Computed values

Within HSE06, a (001) slab of V-W compound VW2 [I4/mmm, No. 139] (13.9 Å slab) is found to have a work function of 4.3 eV.
The neutral point defect V_Cu in Cu2SiTe4 [I-42m, No. 121] (supercell size: 35 atoms) was studied in r2SCAN, where its mean outward shift of the defect site's first shell of neighbours equals -0.153 Å and its largest shift of a host atom equals 0.164 Å.
The point defect Ag_Pd in palladium copper boride Pd6Cu2B [Fm-3m, No. 225] (on 1 of 24 sublattice sites) was studied in vdW-DF3-opt1 (remark: doubtful: it includes the strain energy of another functional's geometry), where its substitution energy equals 0.4 eV.
The point defect Na_Y in hexagonal yttria [P-3m1, No. 164] (on 1 of 18 sublattice sites) was studied in LDA (remark: doubtful: it includes the strain energy of another functional's geometry), where its substitution energy equals 9.0 eV.